AlGa<sub>5</sub>InSb<sub>7</sub> [Cm], Se atom occupying a Sb lattice site (Se<sub>Sb</sub>) (site 4 of 7), 1-in-21 replacement by DFT-HSE06 (remark: doubtful: it includes the strain energy of another functional's geometry) => substitution energy E<sub>sub</sub> 0.3 eV
Pd<sub>2</sub>Ta<sub>3</sub> [I4/mmm], neutral vacancy on the Pd sublattice (V<sub>Pd</sub>), 25-atom host supercell by DFT (LDA) => density of states within about 0.4 eV of the Fermi energy 0.773 states/eV per atom
CdMgSSe(010) [Pm], 10.4 Å thick film by SevenNet-l3i5 (machine-learned potential) => γ<sub>surf</sub> 0.4 J m⁻²
CoNi<sub>4</sub>Pt<sub>3</sub> [P4/mmm] by SevenNet-l3i5 (machine-learned potential) => formation enthalpy -0.1 eV per atom
Al<sub>2</sub>CuSe<sub>4</sub> [I-42m] by DFT-r2SCAN => density of states within about 0.4 eV of the Fermi energy 0.510 states/eV per atom
CdPb<sub>2</sub>Se<sub>4</sub>Sn [R-3m] by DD-r²SCANH => calculated largest gap near E<sub>F</sub> 0.673 eV, calculated energy gap between occupied and unoccupied states 0.673 eV
CoH<sub>6</sub>LaSr [F-43m], neutral interstitial La (La<sub>i</sub>), 36-atom host supercell by DFT-HSE06 (remark: doubtful) => net spin magnetization integrated over the cell 11 μB
PPd<sub>6</sub>Sb<sub>2</sub>(10-10) [P-62m], 12.0 Å thick film by DFT-r2SCAN => ⟨d<sub>NN</sub>⟩ 2.534 angstrom, film thickness measured between the outermost atomic centers 10.25 angstrom, smallest interatomic separation 2.356 angstrom
Ga<sub>2</sub>In<sub>3</sub>N<sub>5</sub> [I-4m2], Sc atom occupying an In lattice site (Sc<sub>In</sub>) (site 2 of 2), 1-in-15 replacement by HISS => calculated largest gap near E<sub>F</sub> 2.012 eV, calculated energy gap between occupied and unoccupied states 2.012 eV
InS<sub>2</sub>Sc<sub>4</sub> [P2<sub>1</sub>/m], Se atom occupying a S lattice site (Se<sub>S</sub>), 1-in-8 replacement by PET-OMat-S (machine-learned potential) => substitution energy E<sub>sub</sub> 0.8 eV
hexagonal InNi<sub>3</sub>, Al atom occupying an In lattice site (Al<sub>In</sub>), 1-in-6 replacement by DFT-r2SCAN => substitution energy E<sub>sub</sub> -1.1 eV
Ag<sub>4</sub>Al<sub>7</sub>Ca<sub>3</sub> [P-1], neutral vacancy on the Al sublattice (V<sub>Al</sub>) (10-fold site), relative to the pure elements, supercell of 28 atoms by r²SCAN+rVV10 (remark: doubtful: it includes the strain energy of another functional's geometry) => ΔE<sub>f</sub> 1.4 eV
AgO<sub>2</sub>Rb(100) [Cmcm], 11.6 Å thick film by DFT-r2SCAN => ionisation energy 4.1 eV
InSTe(100) [Cmcm], 7.8 Å thick film by DFT (LDA) => electron work function 5.3 eV
FeLa<sub>2</sub>LiO<sub>6</sub> [R-3], neutral antisite Fe on the La sublattice (Fe<sub>La</sub>), relative to the pure elements, supercell of 40 atoms by DFT-r2SCAN (remark: not the ground state) => ΔE<sub>f</sub> 7.8 eV
Fe<sub>4</sub>Hf<sub>5</sub>Nb(101) [P4/mmm], 9.2 Å thick film by DFT-PBEsol (remark: doubtful) => electron work function 4.0 eV
AuLa<sub>2</sub>MnN [P4/mmm] by SevenNet-0 (machine-learned potential) => formation enthalpy -0.7 eV per atom
Al<sub>2</sub>MgO<sub>6</sub>Sn [R3] by DFT-PBEsol => calculated band-gap energy 3.3 eV
Nb4RhPt3 [P4/mmm], Zr substituting for Nb (next to 4 Nb and 8 Pt), 1 in 16 by DFT-r2SCAN (remark: doubtful) => substitution energy E<sub>sub</sub> -0.4 eV
Au<sub>2</sub>Cs<sub>4</sub>Cu<sub>2</sub>SSe<sub>2</sub>Te [P1] by DFT-r2SCAN => m<sub>e</sub>* 0.38 m_e
Cr3NbTi2N6 [P3m1], neutral Cr vacancy (site 2 of 3), 48-atom cell by DFT-r2SCAN => density of states within about 0.4 eV of the Fermi energy 0.267 states/eV per atom, spin polarization around the Fermi energy -11.17 %, net spin magnetization integrated over the cell 29.46 μB, max. atomic spin moment m<sub>s</sub> 2.550 μB
BCo<sub>4</sub>La [P6/mmm] by vdW-DF-cx => density of states within about 0.4 eV of the Fermi energy 1.187 states/eV per atom, spin polarization around the Fermi energy -51.36 %, max. atomic spin moment m<sub>s</sub> 1.503 μB
filled skutterudite Fe<sub>4</sub>NdP<sub>12</sub>, neutral vacancy on the Fe sublattice (V<sub>Fe</sub>), relative to the pure elements, supercell of 34 atoms by DFT-PBEsol => ΔE<sub>f</sub> 4.1 eV
S<sub>6</sub>SnTi<sub>2</sub> [P-31m], Bi atom occupying a Ti lattice site (Bi<sub>Ti</sub>), 1-in-6 replacement by PET-OMat-S (machine-learned potential) (remark: doubtful: it includes the strain energy of another functional's geometry) => substitution energy E<sub>sub</sub> 3.6 eV
HgMg<sub>6</sub>Se<sub>6</sub>Te<sub>2</sub>Zn [Cm] by DFT (LDA) => m<sub>e</sub>* 0.13 m_e
TiRuSi [Pnma], (100) surface, 12.1 Å film by HISS => electron work function 4.6 eV
HgMgS<sub>2</sub>(010) [Pmc2<sub>1</sub>], 14.0 Å thick film by PBEsol+D3 => ionisation energy 6.3 eV
CoNbRu<sub>5</sub>Ta<sub>3</sub> [Cm] by DFT-r2SCAN => average nearest-neighbor distance around Nb (CN = 8) 2.639 angstrom, average nearest-neighbor distance around Ta (CN = 8) 2.692 angstrom
CoF<sub>6</sub>Rh [R-3] by DFT-r2SCAN => max. atomic spin moment m<sub>s</sub> 2.990 μB
Ti4CrN5 [I4/mmm] by DFT-r2SCAN (remark: not the ground state) => formation enthalpy -1.7 eV per atom
Ca<sub>4</sub>In<sub>3</sub> [R-3], neutral vacancy on the Ca sublattice (V<sub>Ca</sub>) (next to 2 Ca and 6 In), 28-atom host supercell by r²SCAN+SOC => density of states within about 0.4 eV of the Fermi energy 0.510 states/eV per atom
NbSbSi(101) [P4/nmm], 13.3 Å thick film by DFT-r2SCAN => density of states within about 0.2 eV of the Fermi energy 0.548 states/eV per atom